| compound | space group | theory | remark | result |
|---|---|---|---|---|
| La8Au2In | C2/m | DFT (r2SCAN) | - | permittivity at 633 nm (ε1) -11; permittivity at 633 nm (ε2) 23 |
| Na3LaI6 | C2 | r²SCAN+rVV10 | - | volume 38.9 Å³ per atom |
| Ti2VRu3 | P4/mmm | DFT (r2SCAN) | - | resistivity times mean free path along worst axis 34.2 ×10⁻¹⁶ Ω m² |
| HgSb2 | I41/amd | r²SCAN+rVV10 | - | nearest neighbours (Sb–Sb) 2.99 Å; nearest neighbours (Hg–Sb) 3.04 Å |
| C18H18N4O8S2Zn | P-1 | r²SCAN+rVV10 shifted to the HSE06 gap | - | refractive index at 589 nm (at 7° from b) 1.58; refractive index at 589 nm (nearly perpendicular to the bc plane) 2.03; refractive index at 589 nm (at 16° from c) 2.21 |
| MgCr3(SO4)6 | R3 | r²SCAN+U | - | mean electron mass 14.00 electron masses |
| MgZrO3 | Pnma | DFT (r2SCAN) | - | field gradient Vzz (Mg) -1.67 ×10²¹ V/m²; field gradient's asymmetry (Mg) 0.21; quadrupole coupling size (Mg) 8.02 MHz; highest NQR line (Mg) 2.38 MHz; field gradient Vzz (Zr) 7.93 ×10²¹ V/m²; field gradient's asymmetry (Zr) 0.24 |
| LaB12H12 | P31c | DFT (r2SCAN) | - | energy of formation -0.31 eV per atom |
| Li3Y2USe6 | C2/m | r²SCAN shifted to the HSE06 gap | - | refractive index at long wavelengths 2.63; electronic permittivity 6.90; refractive index at 589 nm 2.25; birefringence at long wavelengths 0.305; birefringence at 589 nm 0.213; onset of direct absorption at 1 per μm 1.06 eV |
| Y6BiSb5 | C2/m | r²SCAN+rVV10 | - | states at the Fermi level 0.12 per eV per atom |
| Y2Pd9Te | P4/mmm | DFT (r2SCAN) | - | nearest neighbours (Pd–Pd) 2.86 Å; nearest neighbours (Pd–Te) 2.86 Å; nearest neighbours (Y–Pd) 2.88 Å |
| V2Ru2Ge | R-3m | DFT (r2SCAN) | - | field gradient Vzz (V) 2.08 ×10²¹ V/m²; field gradient's asymmetry (V) 0.00; quadrupole coupling size (V) 2.61 MHz; highest NQR line (V) 0.560 MHz; field gradient Vzz (Ru) -3.07 ×10²¹ V/m²; field gradient's asymmetry (Ru) 0.00 |
| ThRhP | P63/mmc | DFT (r2SCAN) | - | field gradient Vzz (P) -2.72 ×10²¹ V/m²; field gradient's asymmetry (P) 0.00 |
| Sc2BiN | P4/nmm | DFT (r2SCAN) | - | electrons per atom (filled shells, Sc 3d) 1.6; band centre from the Fermi level (filled shells, Sc 3d) -3.08 eV; electrons per atom (filled shells, Bi 6s) 1.7; band centre from the Fermi level (filled shells, Bi 6s) -11.12 eV; electrons per atom (filled shells, Bi 6p) 3.9; band centre from the Fermi level (filled shells, Bi 6p) -2.57 eV |
| Tm4Si2O7S3 | I41/amd | hybrid DFT (HSE06) | 4f levels left out | calculated band gap 3.65 eV |
| Y3Ir3Zn | Cmcm | DFT (r2SCAN) | metallic, and in good metals electrons carry most of the heat | bulk over shear modulus 3.39; longitudinal sound speed 4.05 km/s; transverse sound speed 1.87 km/s; mean sound speed 2.10 km/s; Debye temperature 229 K; minimum lattice thermal conductivity 0.58 W/(m K) |
| Sr2MgGa3 | Fmmm | DFT (r2SCAN) | - | volume 26.4 Å³ per atom |
| ScPtAl5 | P4/mmm | DFT (r2SCAN) | - | resistivity times mean free path along worst axis 25.8 ×10⁻¹⁶ Ω m² |
| Zr3Rh2PdAl3 | P-62m | DFT (r2SCAN) | - | elastic constant (C11) 233 GPa; elastic constant (C12) 99.9 GPa; elastic constant (C13) 138 GPa; elastic constant (C33) 181 GPa; elastic constant (C44) 84.5 GPa |
| Li4ZnN3H3 | Imm2 | DFT (r2SCAN) | - | mean electron mass 0.39 electron masses |
| La2ReOs2B5 | C2 | DFT (r2SCAN) | - | electrons per atom (filled shells, Os 5d) 6.8; band centre from the Fermi level (filled shells, Os 5d) -3.73 eV; electrons per atom (filled shells, B 2p) 2.4; band centre from the Fermi level (filled shells, B 2p) -4.41 eV |
| MoCo3Ga2 | P4/mmm | DFT (r2SCAN) | - | states at the Fermi level per eV per atom of its element (Mo 4d) 0.64; states at the Fermi level per eV per atom of its element (Co 3d) 0.49; states at the Fermi level per eV per atom of its element (Ga 4s) 0.012; states at the Fermi level per eV per atom of its element (Ga 4p) 0.096 |
| Ca3ReO6 | P21/c | DFT (r2SCAN) | - | electron density of states mass 2.5 m_e; effective density of conduction states at 300 K 9.9e+19 per cm³; distance to the next conduction band of its spin 0.00 eV; hole mass 5.9 m_e; hole density of states mass 12 m_e; effective density of valence states at 300 K 1.1e+21 per cm³ |
| La4PtO7 | C2/m | DFT (r2SCAN) | - | elastic constant (C44) 38.4 GPa; elastic constant (C55) 57.9 GPa; elastic constant (C66) 77.8 GPa; elastic constant (C15) -6.6 GPa; elastic constant (C25) -5.6 GPa; elastic constant (C35) 16.5 GPa |